{"formula": "YAl₃N₄", "sg": "I4̄2m, tetragonal", "xc": "RPA@r2SCAN", "ΔH_f [eV per atom]": -1.4}
{"formula": "ordered MoSi₀.₅Ge₀.₅", "sg": "P2/m, monoclinic", "xc": "DFT (PBEsol)", "ΔH_f [eV per atom]": 0.0}
{"formula": "Mg₄RhCu", "sg": "P4/mmm, tetragonal", "xc": "DFT (r2SCAN)", "ΔH_f [eV per atom]": -0.2}
{"formula": "Ti₆Nb₂MoNi₃", "sg": "Cmmm, orthorhombic", "xc": "hybrid DFT (HSE06)", "ΔH_f [eV per atom]": -0.1}
{"formula": "Zn₄BiTeSBr", "sg": "I4̄m2, tetragonal", "xc": "rev-vdW-DF2", "remark": "doubtful: it relaxed to a cell whose proportions differ from the given one's by over 8%", "ΔH_f [eV per atom]": -0.3}
{"formula": "KClF", "sg": "I4/mmm, tetragonal", "xc": "PET-MAD-S 1.6 (machine-learned potential)", "ΔH_f [eV per atom]": -2.0}
{"formula": "Ta₆W₄CuRh", "sg": "I4/mmm, tetragonal", "xc": "SOGGA11", "ΔH_f [eV per atom]": -0.1}
{"formula": "ordered In₀.₂₅Ga₀.₇₅Sb", "sg": "R3m, rhombohedral", "xc": "PBEsol+D3(BJ)", "remark": "doubtful: it includes the strain energy of another functional's geometry", "ΔH_f [eV per atom]": 0.0}
{"formula": "Sc4P3Se", "sg": "I4/mmm", "xc": "vdW-DF", "remark": "doubtful: it includes the strain energy of another functional's geometry", "ΔH_f [eV per atom]": -1.6}
{"formula": "LuP₂O₄Cl", "sg": "P4/mmm, tetragonal", "xc": "r2SCAN+D3(BJ)-ATM", "ΔH_f [eV per atom]": -1.8}
{"formula": "Ga4Al3PAs6", "sg": "R3m", "xc": "MACE-MPA-0 (machine-learned potential)", "ΔH_f [eV per atom]": -0.4}
{"formula": "Sr2AuBiO6", "sg": "C2/m", "xc": "DFT (r2SCAN)", "ΔH_f [eV per atom]": -1.7}
{"formula": "Ca₂AgAuCu₂Si₄", "sg": "C222, orthorhombic", "xc": "PET-OMat-S (machine-learned potential)", "ΔH_f [eV per atom]": -0.4}
{"formula": "Cs₂Ac₂Se₃S", "sg": "Pm, monoclinic", "xc": "DFT (PBEsol)", "ΔH_f [eV per atom]": -1.8}
{"formula": "BaPt2Sn2", "sg": "I4/mmm", "xc": "r2SCAN+rVV10", "ΔH_f [eV per atom]": -0.8}
{"formula": "ZrTiZn", "sg": "P4/nmm, tetragonal", "xc": "DFT (LDA)", "remark": "doubtful: it includes the strain energy of another functional's geometry", "ΔH_f [eV per atom]": -0.1}
{"formula": "Cs₂TaOBr₄Cl", "sg": "I4mm, tetragonal", "xc": "MACE-MPA-0 (machine-learned potential)", "ΔH_f [eV per atom]": -1.8}
{"formula": "LuZrPd2Sb2", "sg": "P-3m1", "xc": "DFT (r2SCAN)", "ΔH_f [eV per atom]": -0.8}
{"formula": "Rh2PtCuAl4", "sg": "C222", "xc": "MACE-MPA-0 (machine-learned potential)", "ΔH_f [eV per atom]": -0.8}
{"formula": "FeZn", "sg": "Pm3̄m, cubic", "xc": "DFT (PBEsol)", "ΔH_f [eV per atom]": 0.1}
{"formula": "Sr₃AsSb", "sg": "Pmmn, orthorhombic", "xc": "DFT (LDA)", "ΔH_f [eV per atom]": -1.1}
{"formula": "Hf₃ScTi₄P₄", "sg": "I4mm, tetragonal", "xc": "DFT (r2SCAN)", "ΔH_f [eV per atom]": -1.2}
{"formula": "NbV2Pd3", "sg": "P4/mmm", "xc": "SCAN", "ΔH_f [eV per atom]": -0.3}
{"formula": "Zn2Hg2SSe2Te", "sg": "Pmm2", "xc": "r2SCAN+D3(BJ)-ATM", "ΔH_f [eV per atom]": -0.5}